Calculated properties

## In2HgS4 thiospinel
HSE06+SOC results
intrinsic Seebeck coefficient at 900 K: -628 uV/K

## sodalite-type Al6Cd4O12Te
r²SCAN results
remark: signs depend on the cell's orientation
piezoelectric stress coefficient e14: 0.21 C m⁻²

## IrSbS (space group Pca21), electrons
r²SCAN+SOC results
peak τ-scaled power factor σS²/τ at 300 K: 3.7 ×10¹⁰ W/(m K² s)
peak τ-scaled power factor σS²/τ at 600 K: 15 ×10¹⁰ W/(m K² s)
peak τ-scaled power factor σS²/τ at 900 K: 32 ×10¹⁰ W/(m K² s)

## orthorhombic Al2SrS4 (space group Cccm), calculated at 300 K
r²SCAN results
intragranular κ_lat along the a axis (grain size 100 nm): 6.4 W/(m K)
intragrain lattice thermal conductivity along b for a grain size of 100 nm: 1.8 W/(m K)
phonon thermal conductivity in the c direction inside one 100 nm grain: 1.6 W/(m K)

## orthorhombic BiSbSe3 (space group Pnma)
r²SCAN+rVV10 and r²SCAN results
mean LO phonon frequency ωLO: 18 meV

## TlPb2Cl5 (space group P21/c)
r²SCAN+rVV10 results
Tl root mean square displacement (1D RMSD) at 298 K: 0.180 Å
Pb root mean square displacement (1D RMSD) at 298 K: 0.138 Å
Cl root mean square displacement (1D RMSD) at 298 K: 0.146 Å

## BaLu2O4 (space group Pnma), electrons
HSE06+SOC results
Seebeck coefficient at 300 K and a carrier concentration of 1e+18 cm⁻³: -439 uV/K
Seebeck coefficient at 300 K and a carrier concentration of 1e+19 cm⁻³: -246 uV/K
Seebeck coefficient at 300 K and a carrier concentration of 1e+20 cm⁻³: -88 uV/K
Seebeck coefficient at 300 K and a carrier concentration of 1e+21 cm⁻³: -19 uV/K

## triclinic SnInSe3 (space group P-1)
HSE06+SOC results
Seebeck coefficient S (undoped, DOS scattering, 300 K): 14 uV/K
Seebeck coefficient S (undoped, DOS scattering, 600 K): 14 uV/K
Seebeck coefficient S (undoped, DOS scattering, 900 K): 11 uV/K

## Na5GdMo4O16 (space group I41/a)
r²SCAN results
frequency of the highest phonon mode: 950 cm-1
highest LO phonon frequency at Γ: 948 cm-1
centroid of the phonon DOS: 352 cm-1
Debye characteristic temperature from the first moment of the phonon spectrum: 675 K
widest phononic band gap: 335 cm-1
zero-point energy: 65.5 meV per atom

## orthorhombic LaPO4 (space group Cmcm)
r²SCAN results
vibrational Helmholtz free energy at 50 K: 84 meV per atom
vibrational Helmholtz free energy at 100 K: 82 meV per atom
vibrational Helmholtz free energy at 200 K: 73 meV per atom
vibrational Helmholtz free energy at 298 K: 57 meV per atom
vibrational Helmholtz free energy at 600 K: -26 meV per atom
vibrational Helmholtz free energy at 1000 K: -187 meV per atom

## orthorhombic CuLaBaSe2S (space group Cmcm)
r²SCAN+SOC results
intrinsic Seebeck coefficient at 900 K: -492 uV/K

## triclinic CrBaP2O7 (space group P-1), calculated at 600 K
r²SCAN+U results
intragranular κ_lat along the a axis (grain size 100 nm): 1.9 W/(m K)
intragrain lattice thermal conductivity along b for a grain size of 100 nm: 0.64 W/(m K)
phonon thermal conductivity in the c direction inside one 100 nm grain: 1.0 W/(m K)

## monoclinic NbBa2F8 (space group Cm)
r²SCAN results
theoretical Eg of the non-polar reference phase: 1.05 eV

## perovskite CuSeO3 (space group Pnma), calculated at 600 K
r²SCAN results
50% thermal conductivity accumulation frequency: 60 cm-1
90% thermal conductivity accumulation frequency: 178 cm-1

## tetragonal CoFe3 (space group P4/mmm)
r²SCAN results
Fe root mean square displacement (1D RMSD) at 0 K: 0.038 Å
Co root mean square displacement (1D RMSD) at 0 K: 0.037 Å

## hexagonal ZnTi2C (space group P63/mmc)
r²SCAN results
phonon energy ħω below which 50% of the resistivity ρ(77 K) arises: 6.8 meV

## orthorhombic IrCa2O4 (space group Pbca)
HSE06 results
high-frequency dielectric constant ε∞: 6.71
refractive index n: 2.59
birefringence magnitude: 0.736
sub-gap reflectivity R: 0.196
electronic polarisability: 13.8 Å³ per formula unit

## monoclinic Mg2BiNa3O6 (space group C2/m), calculated at 300 K
r²SCAN results
intragranular κ_lat along the a axis (grain size 100 nm): 5.1 W/(m K)
intragrain lattice thermal conductivity along b for a grain size of 100 nm: 4.9 W/(m K)
phonon thermal conductivity in the c direction inside one 100 nm grain: 2.9 W/(m K)

## rhombohedral MgAgF3 (space group R-3c), mobile electrons
r²SCAN+SOC results
Seebeck coefficient at 900 K and a carrier concentration of 1e+18 cm⁻³: -544 uV/K
Seebeck coefficient at 900 K and a carrier concentration of 1e+19 cm⁻³: -348 uV/K
Seebeck coefficient at 900 K and a carrier concentration of 1e+20 cm⁻³: -164 uV/K

## tetragonal Sn3NiSr (space group I4mm)
PBEsol+SOC results
λep: 0.31
percentage of the electron-phonon coupling constant λ from the three lowest branches: 29 %
superconducting critical temperature Tc: 0.00 K
anisotropic superconducting transition temperature: 0.00 K
phonon-enhanced Sommerfeld coefficient: 5.6 mJ/(K² mol of formula units)
spin-summed density of states at the Fermi energy: 0.36 per eV per atom
experiment: superconducting temperature = 5 K

## tetragonal In2GeTe4 (space group I-42m), p-type transport
HSE06+SOC results
Seebeck coefficient at 300 K and a carrier concentration of 1e+18 cm⁻³: 546 uV/K
Seebeck coefficient at 300 K and a carrier concentration of 1e+19 cm⁻³: 359 uV/K
Seebeck coefficient at 300 K and a carrier concentration of 1e+20 cm⁻³: 169 uV/K
Seebeck coefficient at 300 K and a carrier concentration of 1e+21 cm⁻³: 36 uV/K

## CuVO4 (space group Imma)
r²SCAN+rVV10 and r²SCAN results
strongest IR peak position: 755 cm-1
maximum IR mode intensity: 1937 km/mol
total intensity of the IR-active modes: 7063 km/mol
wavenumber of the highest-lying longitudinal polar phonon: 921 cm-1

## orthorhombic CuLaBaTe2Se (space group Cmcm)
HSE06+SOC results
intrinsic electron or hole concentration at 600 K: 2.7e+14 per cm³
intrinsic electron or hole concentration at 900 K: 2.9e+16 per cm³

## triclinic CsPO2S (space group P-1)
r²SCAN+rVV10 results
remark: without LO-TO splitting
highest Γ-point phonon frequency: 1217 cm-1